We ran DFT-HSE06 on trigonal Nb$_3$SI$_4$Br$_3$ (P3m1, #156) and found that its computed bandgap energy is 1.52 eV.

When cubic HfPtCuGa (F$\bar{4}$3m, #216) is calculated with DFT-r2SCAN, the computed bandgap energy is 0.00 eV.

We ran DFT-r2SCAN on TiTa2Te4 (C2/m) and found that its computed bandgap energy is 0.00 eV.

We ran DFT-r2SCAN on Nb2PdPt9 (P4/mmm) and found that its computed bandgap energy is 0.00 eV.

We ran DFT-HSE06 on cubic Ba$_4$ScNb$_3$O$_{12}$ (Im$\bar{3}$m, #229) and found that its computed bandgap energy is 0.00 eV.

We ran DFT-HSE06 on monoclinic Na$_3$LiZnRuO$_6$ (C2, #5) and found that its computed bandgap energy is 0.51 eV.

When cubic MgPdCuSi (F$\bar{4}$3m, #216) is calculated with DFT-r2SCAN, the computed bandgap energy is 0.00 eV.

We ran DFT-r2SCAN on hexagonal Sc$_5$Ru$_3$ (P6$_3$/mcm, #193) and found that its computed bandgap energy is 0.00 eV.

When trigonal CmTc$_2$O$_8$ (P$\bar{3}$m1, #164) is calculated with DFT-HSE06, the computed bandgap energy is 0.00 eV.

When rhombohedral CoAl$_3$O$_6$ (R3, #146) is calculated with DFT-HSE06, the computed bandgap energy is 4.77 eV.

When orthorhombic Na$_5$CaH$_7$ (Cmcm, #63) is calculated with DFT-HSE06, the computed bandgap energy is 4.19 eV.

When monoclinic Hf$_2$Zr$_2$Pd (C2/m, #12) is calculated with DFT-r2SCAN, the computed bandgap energy is 0.00 eV.